First-principles data

According to r2SCAN with HSE06 band edges, interstitial Cr in zinc-blende GeSi (space group F-43m) (remark: a lower state may be missing; unreliable, as a larger cell changes the relaxation energy greatly) has a relaxation energy E_rel (hole capture, initial charge 0) of 0.12 eV.
At the PBEsol ΔSCF on HSE06 geometries level, an O atom (bonded to 1 H at 0.97 Å and 2 In at 2.09 to 2.17 Å; bonded to the added H; 0.9 Å into the amorphous InGaZnO4 from the interface) at a Ga vacancy with added 3 H (charge 0; 3.0 Å into the amorphous InGaZnO4 from the interface) in a stack of amorphous SiO2 film on amorphous InGaZnO4 (remark: atoms' shifts narrowly missed their lab check; one small model of the interface; includes a wider rearrangement of the stack; an unsure alignment; atoms move off their sites) shows a ΔBE(O 1s) vs. the interior mean of defect-free amorphous InGaZnO4 of 0.97 eV, an initial-state component of the O 1s binding-energy shift, referenced to the average peak position inside the pristine a-InGaZnO4 of 0.11 eV and a core-hole relaxation contribution to the O 1s chemical shift vs. the defect-free a-InGaZnO4 interior average of 0.86 eV.
According to HSE06-D3(BJ)//r2SCAN+rVV10, the reaction Sn-O-H* + Ti(OMe)4 → Sn-O-Ti(OMe)3* + MeOH (next cycle's ligand exchange; following O-H* + SnCl4 → O-SnCl3* + HCl and then O-SnCl3* + H2O → O-SnCl2(OH)* + HCl and then O-SnCl2(OH)* + H2O → O-SnCl(OH)2* + HCl and then O-SnCl(OH)2* + H2O → O-Sn(OH)3* + HCl; the grafted Sn is bonded to one O and one OH of the surface) on α-cristobalite SiO2(101) with 4.9 single silanols per nm² (1.63 nm² cell) (remark: not checked against measurements; other bonds change too; the starting surface has a lower form) has an E_rxn (non-interacting reactants to non-interacting products) of -0.40 eV, an energy of reaction with all products still adsorbed, relative to the isolated reactants of -1.36 eV and an energy cost of releasing the product molecule from the surface into the gas phase of 0.96 eV.
According to r2SCAN+rVV10//rev-vdW-DF2, the reaction N2H4* → NH2NH* + H* on Mo(110) precovered with 4.5 N(CH3)2 per nm² (1.12 nm² cell) (remark: not checked against measurements; the layer rearranges into a higher form than its reference, and a lower one may exist) has an energy change of the surface reaction, each species adsorbed on its own of -1.38 eV.
At the LAK on r2SCAN geometries level, an O atom (bonded to 2 In and 1 Ga; 2.32 Å from the defect) at interstitial H (charge +1; as a hydroxyl; nearest metals In at 2.4 Å, In at 2.4 Å, In at 3.0 Å, Ga at 3.1 Å and Ga at 3.1 Å) in amorphous In-Ga mixed oxide with a molar In-to-Ga ratio of 2:1 (remark: such values missed their lab check; a learned potential made the glass) shows a NQCC C_Q for ¹⁷O of 4.74 MHz.
According to HSE06, the (Cl_{O} + F_{O}) complex in alpha-Al2O3 (charge +1, spin 1/2, about C1 symmetry, nucleus: O with 4 Al at 1.85 to 1.98 Å, 1.85 Å from the atom with the most spin) (remark: this charge is never the stable one) has a l = 1 component of the spin population in the atom's PAW sphere of 0.015 electrons.
At the r2SCAN level, wurtzite Al0.67Sc0.33N alloyed with Ca and Ti at 8.33% and 8.33% of the cation sites, respectively (relaxed lattice parameters and positions (zero stress), one Al24Sc16Ti4Ca4N48 SQS, no configurational averaging) (remark: the same calculation in r2SCAN+rVV10 missed its lab check; functionals disagree widely) shows a thickness-mode electromechanical coupling coefficient kt² of 25.7 %.
According to LAK on r2SCAN geometries, an O atom (neighbours Zn at 2.00 Å (which has 4 O), In at 2.03 Å (5 O), In at 2.23 Å (6 O), In at 2.39 Å (6 O); 2.11 Å from the defect) at an O vacancy (charge +2; the missing O was bonded to 4 In; nearest metals In at 1.8 Å, In at 2.4 Å, In at 2.9 Å, In at 3.0 Å and Zn at 3.2 Å) in amorphous In-Zn mixed oxide with a molar In-to-Zn ratio of 5:1 (remark: such values missed their lab check; a learned potential made the glass) has a NQCC C_Q for ¹⁷O of -1.52 MHz and a quadrupole asymmetry parameter η of 0.16.
At the r2SCAN-D4//ωB97X-D3(BJ) level, the gas-phase dissociative ionization e⁻ + BH(tBu)2 → BH(tBu)⁺ (rearranged) + tBu + 2 e⁻ (remark: not checked against measurements) shows a minimum energy thermochemically required for the reaction at 0 K of 9.28 eV.
According to LC-ωPBE-D3(BJ)/SMD//B3LYP-D4, the aqueous-phase reaction of OH⁻ with Si(OH)3-SiH2F (Si cluster model) that breaks the Si-Si bond (3 additional explicit H₂O, etchant at 1 mol L⁻¹, associative reaction path) (remark: this method missed its lab check) has a reactant-complex free energy at 25 °C, referenced to the free reactants of -13.4 kJ/mol, a Gibbs free energy of the first transition state (Si-O bond formation and H transfer) relative to the separated reactants at 25 °C of 35.2 kJ/mol, a relative free energy ΔG of the adduct IM1 at 25 °C (separated reactants taken as zero) of 10.1 kJ/mol, a Gibbs free energy of TS2 (Si–Si bond cleavage) relative to the separated reactants at 25 °C of 38.8 kJ/mol, a G(INT2) − G(separated reactants) at 25 °C (bond broken, new group on the center) of -6.3 kJ/mol and a relative Gibbs energy of the third transition state (hydrogen transfer, 25 °C, separated reactants = 0) of -5.7 kJ/mol.
At the PBEsol on HSE06 geometries level, the (Ga_{In} + N_{O}) complex in bixbyite In2O3 (space group Ia-3, no. 206) (charge 0, spin 1/2, on the In site with 6 O at a mean 2.19 Å, about C1 symmetry, nucleus: Ga with 4 O at 1.97 to 2.25 Å and 1 N at 2.00 Å, part of the defect, 2.0 Å from the atom with the most spin) (remark: the isotropic part lacks core polarization) shows an isotropic hf interaction constant a of ⁶⁹Ga of -108 MHz and an axial hyperfine coupling constant b of ⁶⁹Ga (with A∥ = a + 2b) of -0.81 MHz.
At the harmonic transition-state theory on r2SCAN+rVV10//rev-vdW-DF2 level, the reaction Mo(N(CH3)2)2* → Mo(CH3NCH2)(N(CH3)2)* + H* on Si-terminated Mo5Si3(110) (remark: the same calculation in rev-vdW-DF2 missed its lab check on barriers) shows a log10 k_f(200 °C) in s⁻¹ of 7.2, a log10 k_f(300 °C) in s⁻¹ of 8.2, a log10 k_f(400 °C) in s⁻¹ of 8.9 and a log10(k_rev/s⁻¹) at 300 °C, per site at unit coverages of 3.1.
At the HISS + one-dimensional multiphonon theory with HSE06 coupling level, N on C's site next to O on C's site in 4H-SiC (space group P63mc) (on the hexagonal site of C and the hexagonal site of C, net spin 0 μB at charge +3 and 1 μB at charge +2) (remark: the pair isn't bound at some charges; one vibration describes it poorly; the repulsion is overstated; such values missed their lab check badly, and real capture can be far faster) shows a direct non-radiative multiphonon capture cross-section for holes at 300 K, defect initially in charge state +2 of 2e-22 cm².
According to PBEsol, random substitution of tantalum by zinc in cubic Ta (space group Im-3m, no. 229) (defect-to-lattice-site ratio 3.0:100) has a density of 16.9 g/cm3 and a ΔV/V_0 vs. the defect-free crystal with equal site count (uncertainty ≥ 0.5 percentage points) of -0.6 %.
At the PBEsol on r2SCAN+rVV10 geometries level, a Pca2_1 Hf0.5Zr0.5O2 (101) slab in vacuum (4 cation layers) (spontaneous polarization along c, Hf/Zr/Hf/Zr plane sequence, 1 OH⁻/37 Å² added to the + face, 1 H⁺/37 Å² to the − face) (remark: not checked against measurements; the bare film is only metastable) shows an energy of reaction of the pristine film with H2O, per charge pair formed on its faces (negative if exothermic) of -2.518 eV.
According to r2SCAN+rVV10, the etch step (*Ge)GeBr3 + HCl(g) → *GeH + GeBr3Cl(g) (HCl breaking the last Ge-Ge back bond; once the site has reacted with 2 Br2) on Ge(100)-(2×1), with one Br on each dimer atom (1.28 nm² cell) (remark: includes the strain of a crowded layer) has a zero-point energy correction to the adsorption energy prior to reaction of 0.03 eV.